DFT results

Calculations on the potassium strontium uranium selenide K2SrUSe4 in P2/m with r²SCAN+rVV10 yield a theoretical direct band gap of 0.74 eV.

Calculations on Fe2NbO24P6V3 in P1 with HSE yield a theoretical direct band gap of 2.59 eV.

With HSE, we obtain for the indium chromium chloride In2CrCl4 in I4/mmm a theoretical direct band gap of 1.68 eV.

With HSE, we obtain for Br5IRb2U in Cm a theoretical direct band gap of 2.99 eV.

With HSE, we obtain for the calcium palladium oxide Ca2Pd3O8 in R-3m a theoretical direct band gap of 2.82 eV and a theoretical electronic band gap Eg with SOC included of 2.79 eV.

With HSE, we obtain for CuK2P3S9 in P2_1/c a theoretical direct band gap of 3.02 eV and a theoretical electronic band gap Eg with SOC included of 2.95 eV.

Calculations on C19H16F4O in P-1 with HSE yield a theoretical direct band gap of 3.57 eV and a theoretical electronic band gap Eg with SOC included of 3.47 eV.

With HSE, we obtain for C24H22O4 in P-1 a theoretical direct band gap of 4.06 eV and a theoretical electronic band gap Eg with SOC included of 4.02 eV.